DFT results

compound; system; method; remark; result
additional O atom in a-Pd₈₀Si₂₀; averaged over supercells, no ZPE correction; DFT (r2SCAN); "not checked against measurements; for H in metallic glasses such barriers are mostly above the measured ones; a learned potential made the glass"; "energy barrier to permeation per permeating atom measured from gas-phase O₂ (S = 1) 0.62 eV; Ea,diff 1.44 eV"
an extra O atom in amorphous Ni50Zr50; mean over cells, without zero-point energy; RPBE on rescaled r2SCAN geometries; "not checked against measurements; for H in metallic glasses such barriers are mostly above the measured ones; a learned potential made the glass"; energy barrier to permeation per permeating atom measured from gas-phase O₂ (S = 1) -2.91 eV